Simulation summary

GGA-PBE predicts that tetragonal AlRuLa2O6 (P4/mmm) (at 4 GPa) has a density of states within about 0.2 eV of the Fermi energy of 0.277 states/eV per atom and a spin polarization around the Fermi energy of 1.54 %. WC predicts that hexagonal TiSc3O6 (P-62m) (on the lattice of Y3TiO6) has a density of states within about 0.2 eV of the Fermi energy of 0.651 states/eV per atom, a spin polarization around the Fermi energy of 43.52 % and a largest single-site spin moment (m_max) of 0.291 Bohr magnetons. GGA-PBEsol predicts that cubic IrSrBa2O6 (Fm-3m) (remark: not the ground state; doubtful) has a density of states within about 0.2 eV of the Fermi energy of 0.886 states/eV per atom and a spin polarization around the Fermi energy of 27.74 %. PBEsol+D3(BJ) predicts that monoclinic PbSn6Si3 (Cm) (-1.5% uniaxial strain along [100]) has a density of states within about 0.2 eV of the Fermi energy of 0.043 states/eV per atom. TPSS gives Ni2RuCuAl2 (P-4m2) (at 10 GPa) a density of states within about 0.2 eV of the Fermi energy of 0.766 states/eV per atom. GGA-PBEsol predicts that AlB2-type VB2 (+1.6% uniaxial strain along [1-100]) has a density of states within about 0.2 eV of the Fermi energy of 0.394 states/eV per atom, a Fermi velocity averaged over the Fermi surface of 5.021 10⁵ m/s, a strain-induced change in total energy of 3.873 meV per atom and a σ (uniaxial, tension positive) of 10.05 GPa. PW91 gives TaWSe4 (P-6m2) a density of states within about 0.2 eV of the Fermi energy of 0.419 states/eV per atom. GGA-PBEsol predicts that an ultrathin sheet of WTe2 (+2% uniaxial strain in its plane, at right angles to a shortest lattice vector) has a density of states within about 0.2 eV of the Fermi energy of 0.192 states/eV per atom.